Computed values

According to HSE06, the (101) face of CuRhS4Si in Imma (terminated by Cu over 3 S, from the bulk band edges) has a CBM depth below vacuum of 4.72 eV. At the r²SCAN+U level, the (010) face of F3NaNi in Pnma (terminated by NaF over F, from the bulk band edges) shows a CBM depth below vacuum of 1.49 eV. According to r2SCAN, the (10-14) face of CdMgO2 in R-3m (terminated by O over MgCd, from the bulk band edges) has a CBM depth below vacuum of 3.10 eV. At the r2SCAN level, the (001) surface of Cs2WO4 in Pnma (ending in Cs over 2 O, from the bulk band edges) shows a CBM depth below vacuum of 0.18 eV. According to r2SCAN, the (10-11) face of B2O6Sr3 in R-3c (terminated by O over SrBO, from the bulk band edges) has a CBM depth below vacuum of -1.13 eV. According to HSE06, the (001) face of O13Sr2Ti6 in C2/m (terminated by Sr (out of SrTi) over O, from the bulk band edges) has a CBM depth below vacuum of 1.69 eV. According to r2SCAN, the (20-1) surface of Ca4Al2Si2O11 in C2 (ending in half a plane of Ca over O, from the bulk band edges) has a CBM depth below vacuum of 0.04 eV. According to r²SCAN+rVV10, the (011) face of AsO4Sb in P2_1/m (terminated by Sb over O and 2 O, from the bulk band edges) has a CBM depth below vacuum of 1.76 eV. According to HSE06, the (11-1) face of BiLuO3 in C2/c (terminated by O over BiO2, from the bulk band edges) has a CBM depth below vacuum of 3.15 eV. At the r2SCAN level, the (010) face of As4Ca3Ge2 in P2_1/c (terminated by Ca2As2 over Ge, from the bulk band edges) shows a CBM depth below vacuum of 3.46 eV. At the HSE06 level, the (10-10) face of Ir2P2Sr in P3_221 (terminated by P over IrP, from the bulk band edges) shows a CBM depth below vacuum of 4.08 eV. At the HSE06 level, the (010) face of Ba2HfMgSe5 in Cmc2_1 (terminated by half a plane of Se over Mg, from the bulk band edges) shows a CBM depth below vacuum of 4.88 eV. According to r2SCAN, the (10-11) face of Ag3NO3Se in R3c (terminated by half a plane of O over AgNO, from the bulk band edges) has a CBM depth below vacuum of 5.26 eV. At the r²SCAN+rVV10 level, the (01-18) face of HgMgTe2 in R3m (terminated by HgMgTe2 over HgMgTe2, from the bulk band edges) shows a CBM depth below vacuum of 4.88 eV. At the r²SCAN+U level, the (0001) surface of Cr2(SO4)3 in R-3 (ending in Cr over 3 O, from the bulk band edges) shows a CBM depth below vacuum of 4.79 eV. According to HSE06, the (001) face of Bi2Se3 in C2/m (terminated by 2 Se over Bi, from the bulk band edges) has a CBM depth below vacuum of 5.16 eV. At the HSE06 level, the (110) face of Nb8O14Sr in Pbam (terminated by Nb over 2 O, from the bulk band edges) shows a CBM depth below vacuum of 3.92 eV. At the r2SCAN level, the (100) face of GeHf3O8 in P-43m (terminated by 2 O over HfGe, from the bulk band edges) shows a CBM depth below vacuum of 3.07 eV. At the r2SCAN level, the (10-11) face of CsH3Mg in R-3m (terminated by CsH over Cs, from the bulk band edges) shows a CBM depth below vacuum of 0.17 eV. According to r²SCAN+U, the (11-20) face of CrH6O6Rb3 in R-3c (terminated by 2 Rb over 2 O, from the bulk band edges) has a CBM depth below vacuum of 0.41 eV. According to r²SCAN+U, the (001) face of FeVO4·H2O in P-1 (terminated by O over O and FeH2, from the bulk band edges) has a CBM depth below vacuum of 4.89 eV. At the HSE06 level, the (111) face of PbSe2 in Pa-3 (terminated by half a plane of Pb over Se, from the bulk band edges) shows a CBM depth below vacuum of 2.74 eV. According to r2SCAN, the (011) face of CLiNaO3 in P1 (terminated by Na over O, from the bulk band edges) has a CBM depth below vacuum of -0.31 eV. According to r²SCAN+rVV10, the (010) face of Br3CaRb in Pnma (terminated by Br over Ca, from the bulk band edges) has a CBM depth below vacuum of 1.56 eV.